Calculated properties

| crystal | symmetry | case | method | remark | result |
|---|---|---|---|---|---|
| amorphous InGaZnO4 (cooled at 3 K/ps) | - | Zn atom (neighbours O at 1.88, 1.96 and 1.97 Å; nearest metal Zn at 2.87 Å; 2.32 Å from the defect) at an O vacancy with one H 4.1 Å away (charge 0; as H on metal; the missing O was bonded to 1 In, 1 Ga and 1 Zn; the metals nearest to the vacant site are In at 2.2 Å, Zn at 2.3 Å, In at 2.5 Å, Zn at 2.5 Å and Zn at 3.2 Å) | r2SCAN | a learned potential made the glass; the structure isn't a minimum in HSE06; it may ionize in a larger cell; this form is never the stable one in HSE06 | net s spin on the atom (in its PAW sphere) 0.010 electrons; net p spin on the atom (in its PAW sphere) 0.007 electrons; net d spin on the atom (in its PAW sphere) 0.007 electrons |
| indium vacancy with incorporated hydrogen near the interface between amorphous HfO$_{2}$ and the amorphous In$_{2}$O$_{3}$ beneath it | - | z = 0.8 Å into amorphous In$_{2}$O$_{3}$, with z = 0 at interface 1 | TASK | one site in one model; the glass itself may hold the carrier; involves a charge at which the stack's own anions bond to each other; the same calculation in HSE06 missed its lab check | transition level above valence band of amorphous In2O3 (+2/-1) 0.39 eV; transition level above valence band of amorphous In2O3 (+2/-2) 0.39 eV |
| O at an interstitial site in amorphous In-Zn oxide (In:Zn = 5:1 at. ratio) | - | at a site where it rests at charge 0 as a peroxide ion, with O bonded to In at 2.31 Å, In at 2.36 Å, In at 2.42 Å, and O bonded to Zn at 2.06 Å, In at 2.20 Å, In at 2.39 Å | HSE06 (relaxed in HSE06) | a learned potential made the glass; not checked against measurements, and a related check on crystals missed; one site in one model; a lower form of another sort isn't counted | transition level below conduction band (0/-1) -0.22 eV; transition level below conduction band (-1/-2) 0.89 eV |
| F⁻-assisted H$_{2}$O$_{2}$ oxidation of the Ge–H bond in GeH$_{3}$-H in water | - | 3 extra explicit H2O, preassociated etchant at 1 mol/L, concerted oxidation | ωB97M-V/C-PCM//B3LYP-D4 | this method missed its lab check | Gibbs energy of the reactant complex relative to the separated reactants (25 °C) 27.6 kJ/mol; Gibbs energy of the product complex relative to the separated reactants (25 °C) -332.4 kJ/mol |
| added Nb atom in a-TiN | - | inserted into the largest voids, then relaxed, average over sites | r2SCAN | not checked against measurements; a learned potential made the glass; the glass settled further at some sites | solution energy (against bulk Nb) 0.36 eV |
| the gas-phase ion-pair formation e⁻ + PtHMe(cod) → PtH(cod)⁺ + CH3⁻ + e⁻ | - | cod: 1,5-cyclooctadiene | r2SCAN-D4//ωB97X-D3(BJ) | not checked against measurements | thermochemical threshold energy at 0 K 9.19 eV |
| Cr on 1L 1T-ZrS$_{2}$ (one adsorbed atom) | - | - | transition-state theory on rev-vdW-DF2 with r2SCAN+rVV10's prefactor | the same calculation in r2SCAN+rVV10 missed its lab check on barriers; a closer site of lower spin may have been missed | rate per path of hopping in the easiest direction (25 °C) 2.1 s⁻¹; rate per path of hopping in the easiest direction (100 °C) 640 s⁻¹; rate per path of hopping in the easiest direction (250 °C) 440000 s⁻¹; rate per path of hopping in the easiest direction (400 °C) 1.6e+07 s⁻¹ |
| interstitial oxygen near the interface of an Al$_{2}$O$_{3}$ layer on Ga-terminated GaAs(001) | - | 8.1 Å into the GaAs from interface 2, the lower cation-terminated (001) face of GaAs against Al2O3, bonded to 1 As + 1 Ga at charge 0, bonded to 4 Ga at charge -2 | HSE06 | one site in one model | net spin moment (charge state 0) 0.00 μB; length of the O atom's shortest bond, to As (charge state 0) 1.742 Å; intrinsic atomic orbital (IAO) charge of the O atom (charge state 0) -0.82 e |
| a single F adatom on V(110) | - | - | r2SCAN+rVV10 | not checked against measurements; the slab's magnetism may be an artefact | adsorption energy from the free atom (negative if bound) -5.986 eV |
| gas-phase formation of TiH$_{2}$I$_{2}$ and SiH$_{3}$I from TiHI$_{3}$ and SiH$_{4}$ via ligand exchange | - | - | CCSD(T)//ωB97X-D3(BJ) | not checked against measurements | reaction enthalpy at 298 K 129.1 kJ/mol |
| gaseous Sr(allyl)2 | - | name: bis(allyl)strontium | binary-encounter-Bethe (BEB) theory on Hartree-Fock orbitals with an ωB97M-V threshold | this method missed its lab check | peak total electron-impact ionization cross section 19.6 Å² |
| Si(111), with one OH on each top Si atom | - | ordered monolayer of the silanetriol C8H20O3Si (O-H* + R-Si(OH)3 → O-Si(OH)2R* + H2O, R = octyl) | r2SCAN+rVV10 on rev-vdW-DF2 geometries | this kind of calculation missed its lab check; the silanes aren't cross-linked | packing density with the lowest energy per molecule (out of 3.13 and 3.91) 3.13 molecules/nm² |
| breaking of the Si-Si bond in Si(OH)$_{3}$-SiH$_{2}$PH$_{2}$ by HF$_{2}$⁻ in water (P-doped silicon modelled as a cluster) | - | 1 M etchant, 3 more waters treated explicitly, associative channel | ωB97M-V/SMD//B3LYP-D4 | this method missed its lab check | electronic energy of the reactant complex relative to the separated reactants -55.9 kJ/mol; electronic energy of the first transition state relative to the separated reactants (Si-F forms and H transfer) -20.9 kJ/mol; electronic energy of the first intermediate relative to the separated reactants (adduct) -42.9 kJ/mol; electronic energy of the second transition state relative to the separated reactants (Si-Si breaks) -17.0 kJ/mol; electronic energy of the second intermediate relative to the separated reactants (with the bond broken and a new group on the center) -33.5 kJ/mol; electronic energy of the third transition state relative to the separated reactants (H transfer) -22.4 kJ/mol |
| Be1 Te1 | F$\bar{4}$3m | stretched along [111], otherwise unconstrained | r2SCAN | - | distance between the Be-Te neighbours that the load stretches most (at 0% tensile strain) 2.452 Å; distance between the Be-Te neighbours that the load stretches most (at 1% tensile strain) 2.469 Å; distance between the Be-Te neighbours that the load stretches most (at 2.5% tensile strain) 2.495 Å; distance between the Be-Te neighbours that the load stretches most (at 5% tensile strain) 2.545 Å; distance between the Be-Te neighbours that the load stretches most (at 7.5% tensile strain) 2.605 Å; distance between the Be-Te neighbours that the load stretches most (at 10% tensile strain) 2.679 Å |
| hydroxylated m-HfO$_{2}$(001) with 7.6 bridging OH groups per nm² | - | reaction O-H* + HfCl4 → O-HfCl3* + HCl (first ligand exchange), 1.06 nm² supercell | ωB97M-V//r2SCAN+rVV10 | r2SCAN+rVV10 missed its lab check on barriers; a higher saddle may lie on the way; a lower path may exist; the saddle covers only a later part of the step; the saddle covers only part of the step | reverse barrier (from the adsorbed products) 0.69 eV |
| layered hexagonal (held flat) ZnO with Li on 8.33% of the cation sites and compensating vacancies on 4.17% of the O sites | - | stress-free, one quasi-random Zn44Li4O46 cell | r2SCAN | not checked against measurements | lattice constant a 3.431 Å; lattice constant c 4.405 Å |